First-principles data

formula & symmetry & case & functional & remark & result \\
\hline
quartz (SiO2) & P3_221 & phosphorus–sulfur defect pair (PSi–SO), charge 0, spin 1/2, about C1 symmetry, nucleus: O with 1 P at 1.63 Å and 1 Si at 1.64 Å, 1.63 Å from the atom with the most spin & HSE06 & this charge is never the stable one & isotropic part of the ¹⁷O hyperfine tensor -90.2 MHz; A_dip(¹⁷O) (A∥ = A_iso + 2A_dip) -25.9 MHz; nuclear quadrupole coupling constant of ¹⁷O -6.00 MHz; η_EFG 0.54; local spin population from Voronoi analysis 0.147 electrons; spin-up minus spin-down s occupation in the atom's PAW sphere 0.010 electrons \\
boron-doped amorphous silica (4 B per 15 Si, Si30B8O72 supercell) & - & reaction Si-O + H2 → Si-H + H-O of one molecule with one Si-O bond, at one 1.63 Å bond picked as typical, with the attacked Si bonded to 4 O, and the leaving O to 2 Si at an angle of 126° to the bond & PBE0-D3(BJ) on r²SCAN+rVV10 geometries & the glass is a bond-switching model & theoretical gamma-point energy gap of the simulation cell before exposure to the molecule 8.24 eV; theoretical Γ-point band gap of the supercell in the pre-reaction complex 8.31 eV; theoretical zone-center band gap of the transition-state supercell 7.27 eV; theoretical Γ–Γ gap of the periodic cell in the product configuration 7.99 eV \\
protolysis of Al(CH3CH(CH3)O)(CH3)2 by HI in the gas phase, giving Al(CH3CH(CH3)O)(CH3)I and CH4 & - & - & transition-state theory with Eckart tunneling on r²SCAN-D4//ωB97X-D3(BJ) & the same calculation in ωB97M-V missed its lab check on rates & decadic logarithm of the reaction rate constant in cm³ per molecule per second at 100 °C in the high-pressure limit -13.9; decadic logarithm of the reaction rate constant in cm³ per molecule per second at 200 °C in the high-pressure limit -13.9; decadic logarithm of the reaction rate constant in cm³ per molecule per second at 300 °C in the high-pressure limit -13.9; decadic logarithm of the reaction rate constant in cm³ per molecule per second at 400 °C in the high-pressure limit -13.9 \\
wurtzite ZnO & P63mc & Cu on Zn's site next to In on Zn's site, charge +1, spin 1/2, about C1 symmetry, nucleus: Zn with 4 O at 1.94 to 2.00 Å, 3.34 Å from the atom with the most spin & HSE06 & - & local spin population from Voronoi analysis -0.001 electrons; Nd↑ − Nd↓ in the atom's PAW sphere 0.001 electrons \\
wurtzite AlN & P63mc & Mg on Al's site next to Mg on Al's site, charge +1, spin 3/2, about C1 symmetry, nucleus: N with 3 Al at 1.86 to 1.89 Å and 1 Mg at 2.01 Å, 3.18 Å from the atom with the most spin & HSE06 & - & ¹⁴N principal hyperfine coupling constant (smallest in magnitude) -0.70 MHz; ¹⁴N HFC principal value Aii (second largest in magnitude) -1.23 MHz; ¹⁴N HFC tensor principal value of greatest magnitude 9.20 MHz; core-polarization contribution to the ¹⁴N isotropic hyperfine coupling constant -3.61 MHz \\
amorphous InGaZnO_x (In/Ga/Zn molar ratio 4/1/1) & - & Zn atom (bonded to 4 O; 3.67 Å from the defect) at an O vacancy holding one H (charge -1; as H on metal; the missing O was bonded to 3 In; nearest metals In at 2.0 Å, In at 2.1 Å, In at 2.3 Å, In at 3.1 Å and In at 3.3 Å) & HSE06 on r²SCAN geometries & such values missed their lab check; a learned potential made the glass; metals trap two of the electrons, and in HSE06 such forms are almost never as stable as charge +1; includes a lasting rearrangement of the glass & ⁶⁷Zn quadrupolar coupling constant C_Q 27.3 MHz \\
hexagonal BN & - & beryllium–nitrogen defect pair (BeB–NB), at the measured lattice, charge 0, spin 1/2, about Cs symmetry, nucleus: Be with 3 N at 1.53 to 1.59 Å, part of the defect, 2.55 Å from the atom with the most spin & PBEsol on HSE06 geometries & - & isotropic hyperfine coupling constant for ⁹Be 0.89 MHz; axial hyperfine constant (A∥ − a_iso)/2 of the ⁹Be nucleus -0.45 MHz; beryllium-9 nuclear quadrupole coupling constant (NQCC) 2.27 MHz; local spin population from Voronoi analysis 0.011 electrons \\
2H-WSe2 (P63/mmc) substitutionally doped with fluorine to 3.2×10²⁰ cm⁻³ (1% of the selenium sites) & - & bulk layered crystal, periodic array of neutral dopants, at the undoped r2SCAN+rVV10 lattice, site symmetry m, no spin-orbit coupling & LAK on r²SCAN+rVV10 geometries & not checked against measurements; another form is close in energy, and other methods may prefer it & electron–dopant coupling strength (RMS matrix element × cell volume, Δk = 0.76 Å⁻¹, 0.01 eV from the CB edge) 34 eV Å³ \\
distorted-rutile NbO2 & I4_1/a & carbon dopant on an oxygen site (CO), on the 16f site with 3 Nb neighbours at a mean 2.04 Å & r2SCAN & - & Bader charge of the C atom in charge state 0 -1.42 e; Bader charge of the C atom in charge state -1 -1.41 e; Bader charge of the C atom in charge state -2 -1.40 e \\
amorphous In-Ga-O with In:Ga = 1:5 & - & O atom (bonded to 1 In and 2 Ga; 3.00 Å from the defect) at interstitial H (charge -1; as a hydroxyl; nearest metals Ga at 2.4 Å, In at 2.6 Å, Ga at 2.7 Å, Ga at 2.9 Å and Ga at 2.9 Å) & r2SCAN & such values missed their lab check; a learned potential made the glass; metals trap two of the electrons, and in HSE06 such forms are almost never as stable as charge +1 & C_Q(¹⁷O) 4.59 MHz; quadrupolar asymmetry 0.47 \\
amorphous InGaZnO_x (In/Ga/Zn molar ratio 2/3/1) & - & Zn atom (neighbours O at 1.97, 2.01, 2.02 and 2.24 Å; nearest metal Ga at 2.97 Å; 2.05 Å from the defect) at an O vacancy holding one H (charge 0; as H on metal; the missing O was bonded to 1 In, 2 Ga and 1 Zn; nearest metals Ga at 1.9 Å, Zn at 2.1 Å, Ga at 2.5 Å, In at 2.7 Å and Ga at 3.3 Å) & LAK on r²SCAN geometries & not checked against measurements; a learned potential made the glass; it may ionize in a larger cell; the isotropic part lacks core polarization; this form is never the stable one in HSE06 & a_iso(⁶⁷Zn) 151 MHz; zinc-67 principal hyperfine parameter A of smallest magnitude 145 MHz; intermediate-magnitude principal value of the ⁶⁷Zn hyperfine tensor 147 MHz; principal ⁶⁷Zn hyperfine coupling constant of largest magnitude 161 MHz \\
amorphous InGaZnO_x (In/Ga/Zn molar ratio 3/2/1) & - & O atom (bonded to 2 In and 2 Zn at 1.88 to 2.48 Å), defect-free, quenched sample 5 & r²SCAN with semicore states & such values missed their lab check; a learned potential made the glass; the sign means little, as η is near 1 & C_Q(¹⁷O) -1.47 MHz \\
Sc_Hf near the a-HfO2/a-InGaZn4O7 interface & - & 0.7 Å into the amorphous HfO2 from interface 1, at a site bonded to 5 O & HSE06 & one site in one model; shallow levels aren't counted & equilibrium trap charge state with EF at Ev of a-InGaZn4O7 1 e; q at EF = E_CBM of amorphous InGaZn4O7 -1 e \\
zinc-blende AlP & F-43m & nickel interstitial (Ni_i), neutral & PBEsol & - & nickel–phosphorus distance for the 4 closest phosphorus neighbors 2.38 Å; Ni–P bond-stretching force constant (4 nearest P neighbours) 2.0 eV/Å²; nickel–aluminum distance for the 6 closest aluminum neighbors 2.74 Å; Ni–Al bond-stretching force constant (6 nearest Al neighbours) 0.3 eV/Å² \\
hydroxyl-terminated anatase TiO2(001) (4.7 μ1-OH nm⁻²) after HF adsorption at 4.7 nm⁻² & - & 1.28 nm² cell & HSE06//r²SCAN+rVV10 & a rebuilt layer, which a real surface needn't reach & E_vac(modified) − E_vac(unmodified), each relative to the potential deep in the slab -0.82 eV \\
orthorhombic ZrSi2 & Cmcm & aluminum dopant on a silicon site (AlSi), the lowest of the inequivalent sites & optB86b-vdW on r²SCAN geometries & not checked against measurements & Al impurity formation energy, referenced to bulk Al and bulk Si -0.06 eV \\
Rh(CO)2 adsorbed on Al/Rh-terminated RhAl(110) precovered with 5.9 Al(CH3) per nm² & - & 1.01 nm² cell & rev-vdW-DF2 & - & net charge of the adsorbed species by Bader analysis -1.65 e; work-function difference between the surface with and without the adsorbate 0.58 eV; highest harmonic vibrational frequency of the adsorbate 1961 cm^-1 \\
bare α-Al2O3 (0001) substrate & - & surface Al atom (bonded to 3 O, and to P of the adsorbate; 0.2 Å above the adsorbate-free surface's top heavy atom) beside intact adsorbed PCl3, coverage 0.73 per nm² & HSE06 ΔSCF on r²SCAN+rVV10 geometries & its lab check passed, but had no case like this; its calibration, in a metal, may not carry over; at best metastable, as a reacted form is lower & BE(Al 2p3/2) relative to E_vac of the surface prior to adsorption (single-line experimental calibration) 78.39 eV \\
single Co adatom on the Mo(110) surface whose outermost layer is one-quarter Mg & - & - & PBEsol & the same calculation in r2SCAN+rVV10 missed its lab check on metal adatoms; functionals disagree on its spin; the added element's arrangement is assumed & Ead, free-atom reference (negative for exothermic adsorption) -5.283 eV \\
H–Si(100)(2×1) with one Si–H bond per dimer atom & - & band of the skeletal bend at Si bonded to B and three Si (mixed with the torsion of BH2 bonded to B; motion of the slab's own bonds; one mode per cell) at the reacting site after the step Si-H* + B2H6 → Si-B2H5* + H2, 1.2 nm² cell & rev-vdW-DF2 & not checked against measurements; the product may have lower forms & out-of-plane IR intensity per cell 0.2 km/mol \\
oxygen vacancy near the interface of silicon (001) with SiO2 & - & 0.1 Å into the Si from interface 1, total charge 0, reaction: Si-Si + HF → Si-F + H-Si & r²SCAN+rVV10 & one path at one site in one model; not checked against measurements & initial-state energy relative to the isolated neutral site and gas-phase HF -0.51 eV; energy of the transition state with respect to the neutral site plus free HF 0.90 eV; final-state energy relative to the isolated neutral site and gas-phase HF -1.08 eV \\
hydroxylated hexagonal La2O3(0001), with 10.0 OH per nm² & - & loss peak (mostly the O-H stretch of OH bonded to three La) in the infrared difference spectrum (after less before, reacting groups only, field normal to the surface, 20 cm-1 line width) of the step O-H* + MoO2Cl2 → O-MoO2Cl* + HCl, 1.2 nm² cell & r²SCAN+rVV10 & such values missed their lab check in r2SCAN+rVV10; one of several forms of this termination; the product may have lower forms & harmonic vibrational frequency 3819 cm^-1 \\
reactant complex of the gas-phase ligand exchange Ni(tmeda)Cl2 + Al(C2H5)3 → Ni(tmeda)(C2H5)Cl + Al(C2H5)2Cl & - & triplet; tmeda: tetramethylethylenediamine & ωB97X-D3(BJ) & - & Ni-Cl bond length (bond that breaks during the reaction) 2.49 Å; Mayer bond order of the reaction's scissile Ni–Cl bond 0.42; Al-C bond length (bond that breaks during the reaction) 2.01 Å; Mayer bond order of the reaction's scissile Al–C bond 0.83; d(Ni–C) for the bond formed by the reaction 2.57 Å; bond order (Mayer) of the Ni–C bond formed on going from reactants to products 0.24 \\
a free-standing (101) film of 6 cation layers cut from anatase (I41/amd) TiO2 & - & 2×1 cell, bare, doped with 1 Hf for Ti per 39 Å² cell, dopants in the outermost cation layer & r²SCAN on r²SCAN+rVV10 geometries & the same calculation in r2SCAN+rVV10 missed its lab check & segregation energy from the film's middle (negative if favorable) -0.056 eV per Hf \\